PBE+D3(BJ) gives demicheleite-(Br) (BiSBr) (-4.5% (100) biaxial strain) a longest S–neighbour distance in the first coordination sphere of 2.696 angstrom and a lattice strain perpendicular to the (100) planes of 3.854 %.
LDA gives BiSbSe3 (space group R3m) a shear modulus (VRH average) of 29.43 GPa, a polycrystalline Young's modulus (Hill) of 73.14 GPa, a C11 of 100.8 GPa, a C12 of 28.10 GPa, a C13 of 30.73 GPa and a C33 of 58.61 GPa.
PET-OMat-S (machine-learned potential) gives Mn3RhN (space group Pm-3m, cubic) (at a pressure of 12 GPa) an atomic volume of 10.3 Å³ per atom.
PET-OMAD-S (machine-learned potential) gives V5CN4 (space group R-3m) (-1% biaxial strain in the (11-20) plane) an atomic volume of 8.4 Å³ per atom.